Simulation summary

1. Al1 Co6 Sn5 (Cmmm), AFM stacking of FM (001) layers: DFT (PBEsol) average DOS within approximately ±0.4 eV of the Fermi level 0.784 states/eV per atom, highest spin moment of any atom 0.537 μ_B, total energy with respect to the ferromagnetically initialised solution 19.04 meV per Co atom
2. Mo1 Nb1 Se8 Ti2 (Cm), (100)-plane biaxial strain: +1%: HSE06 hybrid DFT average DOS within approximately ±0.4 eV of the Fermi level 0.177 states/eV per atom, spin polarisation near the Fermi level 11.99 %, highest spin moment of any atom 0.521 μ_B
3. As3 P2 Sb1 Sc3 Ti3 (Cm): DFT (PBEsol) average DOS within approximately ±0.4 eV of the Fermi level 0.454 states/eV per atom
4. B3 Cr5 (I4/mcm), external pressure of 6 GPa: r2SCAN meta-GGA average DOS within approximately ±0.4 eV of the Fermi level 0.728 states/eV per atom
5. As1 In3 Sb2 (P-3m1), ordered P3m1 structure with 17% unlike-atom pairs: DFT (PBEsol) (remark: doubtful: a label or description may not fit the structure that was computed) average DOS within approximately ±0.4 eV of the Fermi level 0.526 states/eV per atom, total energy minus that of the P-3m1 configuration in which 33% of pairs are unlike 0.412 meV per atom
6. Ag4 Hf1 Sc3 (P4/mmm): r2SCAN meta-GGA average DOS within approximately ±0.4 eV of the Fermi level 0.935 states/eV per atom
7. C₁₀H₆F₂AuI₄N₂ (P-1): MS-PBEl (remark: doubtful: the average over energy may be far from the value at the Fermi level itself, and can even change the other way) average DOS within approximately ±0.4 eV of the Fermi level 0.109 states/eV per atom
8. Pu3Al (P4mm): r²SCAN-L average DOS within approximately ±0.4 eV of the Fermi level 1.679 states/eV per atom, highest spin moment of any atom 4.103 μ_B